Calculated properties

orthorhombic ZrSi2 [Cmcm, orthorhombic], interstitial He (He_i) diffusion, [010] direction, where diffusivity is lowest / r2SCAN+rVV10 + harmonic transition-state theory on rescaled r2SCAN geometries and vibrations (remark: not checked against measurements; most of the impurity would be trapped at vacancies, so a measured diffusivity would be lower; reaching this path from the most stable site may cost more) / log10 diffusivity (m²/s, T = 100 °C) -31.4 / log10 diffusivity (m²/s, T = 400 °C) -19.8 / log10 diffusivity (m²/s, T = 800 °C) -14.5 / apparent activation energy of the diffusion coefficient at 400 °C 1.92 eV / log₁₀ of the diffusivity prefactor in m²/s at 400 °C -5.4
ferroelectric LiNbO3, Rh incorporated on the Li sublattice / r2SCAN with HSE06 band edges (remark: less sure for a partly filled d or f shell; the host's gap is unsure) / transition level (+4/+3) above Ev 1.34 eV / transition level (+4/+3) below Ec 3.69 eV / triple donor level (+3/+2) above Ev 1.75 eV / triple donor level (+3/+2) below Ec 3.28 eV / transition level (+2/0) above Ev 3.77 eV / transition level (+2/0) below Ec 1.26 eV
tetragonal Ti2CN [I41/amd, tetragonal], interstitial O, most stable site, O takes a site of N and pushes that atom out, O next to 6 Ti and 1 C, one N atom moved from its own site to a site of C, host C displaced off the lattice sites, O taken from H2O with release of H2 / PBEsol on rescaled r2SCAN geometries (remark: not checked against measurements; the lowest interstitial has a host atom off its site, which may take a high barrier to reach; in the undisturbed crystal it would dissolve less, bind to vacancies much more strongly and perhaps move faster) / energy of solution ΔE_sol (ZPE not included) 3.01 eV / ZPE-corrected solution energy (ZPE from r2SCAN) 2.78 eV
rock-salt MgO, Pt incorporated on the Mg sublattice, charge +1, spin 1/2, about D4h symmetry, nucleus: O with 5 Mg at 2.02 to 2.11 Å and 1 Pt at 2.26 Å, 2.26 Å from the atom with the most spin, mean of 2 alike / r2SCAN on HSE06 geometries (remark: in a test radical the isotropic part was over 25% off the all-electron value) / ¹⁷O hyperfine coupling (Axx + Ayy + Azz)/3 -109 MHz / electron–nuclear dipolar coupling constant T for ¹⁷O (A∥ = A_iso + 2T) -27.4 MHz
RuF5 on the (0001) surface of ruthenium precovered with 4.9 C2H5 species per nm², surface cell area 1.02 nm² / RPBE//rev-vdW-DF2 (remark: the same calculation in rev-vdW-DF2 missed its lab check on clean surfaces; the layer rearranges into a higher form than its reference, and a lower one may exist; the layer has a lower arrangement that the search missed; the search may have missed a lower arrangement of the layer) / binding energy to the surface (negative if bound) -2.09 eV / coverage-induced change in adsorption energy from the clean surface (positive if weaker) 0.73 eV
surface decomposition of CH2CCHCCH* to CH2CCHCC* + H* on the Al termination of NiAl(100) / r2SCAN+rVV10//rev-vdW-DF2 (remark: the same calculation in rev-vdW-DF2 missed its lab check) / forward barrier Ea,fwd, referenced to the adsorbed reactant 1.32 eV / TS energy vs. gas-phase reactant -3.53 eV
lone H2 molecule on free-standing 2D 1H-MoTe2 with one Te vacancy in its upper atomic plane / rev-vdW-DF2 on r2SCAN+rVV10 geometries (remark: r2SCAN+rVV10 missed its lab check on the few such cases measured; the molecule can also react with the sheet) / E_ads,phys (upper side, < 0 if bound) -0.086 eV
vapor-phase conversion of ZrCl4 to Zr(CH3N(CH3)NH)Cl3 by protonolysis with (CH3)2NNH2 (byproduct HCl) / PBE0-D3(BJ)//ωB97X-D3(BJ) (remark: the same calculation in ωB97M-V missed its lab check on transition metals' reaction enthalpies) / ΔH_rxn at 298 K 10.2 kJ/mol